Computed values

## TiSi2 in Cmcm, 0.2 at.% excess Ti
PBEsol + transition-state theory with r2SCAN vibrations results
remark: the same calculation in r2SCAN missed its lab check on diffusion in compounds; leaves out a mechanism that could be faster; a lower path may exist
Ea of the net-transport (non-tracer) diffusivity of Ti along b at 300 °C: 6.03 eV
log₁₀ of the b-axis Ti diffusivity for net mass transport (not the tracer diffusivity) in cm²/s at 100 °C: -77.9
log₁₀ of the b-axis Ti diffusivity for net mass transport (not the tracer diffusivity) in cm²/s at 300 °C: -49.5
log₁₀ of the b-axis Ti diffusivity for net mass transport (not the tracer diffusivity) in cm²/s at 400 °C: -41.6